Computed values

cubic sodium metatantalate, pressurized to 16 GPa; GW (G₀W₀@PBEsol); calculated smallest direct gap: 4.705 eV [measured: NaTaO3 (orthorhombic, Pnma) at ambient pressure: band gap = 4.1 eV (direct)]
orthorhombic MoW₂O₉ [Cmmm, orthorhombic], (010) biaxial strain, ε∥ = +2%, ε⊥ = 0; HSE06@PBE; calculated smallest direct gap: 2.478 eV
LiNbO3 [P4/mbm]; PBE0@PBE; calculated smallest direct gap: 4.628 eV [measured: LiNbO3 (R3c): smallest direct gap = 3.9 eV (single crystal, 298 K, direct transition)]
tetragonal B₃P₂As [I4̄m2, tetragonal]; r2SCAN; calculated smallest direct gap: 1.268 eV
orthorhombic ordered W₀.₇₅Mo₀.₂₅Se₂ [Imm2, orthorhombic], under biaxial strain of -1.5% in the (010) plane; TPSS; calculated smallest direct gap: 1.110 eV
rhombohedral ScInO₃ [R3c, rhombohedral], pressurized to 10 GPa; LDA; calculated smallest direct gap: 3.044 eV
tetragonal Sn₅CdO₆ [P4mm, tetragonal]; r2SCAN+D3(BJ) (remark: doubtful: the gap is so narrow that the bands may be crossed or inverted); calculated smallest direct gap: 1.135 eV
monoclinic ordered LiTa₀.₅Nb₀.₅O₃ [C2, monoclinic]; r2SCAN; calculated smallest direct gap: 4.299 eV
rhombohedral Na₃H₆TaO₇ [R3, rhombohedral], under biaxial strain of +1.6% in the (0001) plane; LDA; calculated smallest direct gap: 4.352 eV
rhombohedral ordered KCl₀.₅Br₀.₅ [R3̄m, rhombohedral]; LDA (VWN); calculated smallest direct gap: 4.063 eV
magnesite (MgCO3) [R-3c]; PBE0@PBE; calculated smallest direct gap: 8.423 eV
tetragonal cadmium indium telluride [I4̄, tetragonal], lattice fixed to that of CdGa₂Te₄; LDA; calculated smallest direct gap: 0.650 eV [measured: unstrained CdIn2Te4 (I-4): smallest direct gap = 1.25 eV]